| crystal | space group | theory | calculated minimum direct band gap [eV] |
|---|---|---|---|
| NaNbS₂ | P6̄m2, no. 187 | MGGAC | 1.516 |